Simulation summary

Calculations on YLuAl2O6 (yttrium lutetium aluminum oxide) (space group I-42m) with SevenNet-l3i5 (machine-learned potential) yield a formation energy of -3.3 eV per atom.

Calculations on Mg3Zn4O7 (magnesium zinc oxide) (space group R3m) (R3m-ordered, unlike-pair fraction 29%) with PBE+D3 yield a formation energy of -2.0 eV per atom.

With RPBE, we obtain for Ca3SSe2 (space group P-6m2) (P-6m2 order with 19% unlike pairs) (remark: doubtful: it includes the strain energy of another functional's geometry) a formation energy of -1.9 eV per atom.

With PBEsol, we obtain for TiVGe2Si2 (space group F222) a formation energy of -0.5 eV per atom.

Calculations on Ga4AsP3 (space group P-43m) with PBE+D2 (remark: doubtful: it includes the strain energy of another functional's geometry) yield a formation energy of -0.4 eV per atom.

Calculations on CaAl2HfO6 (calcium aluminum hafnium oxide) (space group P4/mmm) with LDA yield a formation energy of -3.5 eV per atom.

With PBE+U, we obtain for BaVCr2O7 (barium vanadium chromium oxide) (space group Pmmn) a formation energy of -2.3 eV per atom.

With MACE-MPA-0 (machine-learned potential), we obtain for GdAuAl3 intermetallic (space group I4mm) a formation energy of -0.6 eV per atom.

Calculations on ordered CoGe0.5Si0.5 (space group Pmn21) with PBEsol yield a formation energy of -0.4 eV per atom.

With PBE, we obtain for Cs2MnAs2 (cesium manganese arsenide) (space group Cmcm) a formation energy of -0.3 eV per atom.

Calculations on PrMn4C4 (praseodymium manganese carbide) (space group P42/n) with PBE yield a formation energy of 0.0 eV per atom.

With PBE, we obtain for GeFe2O4 (space group I-42m) (remark: not the ground state) a formation energy of -1.1 eV per atom.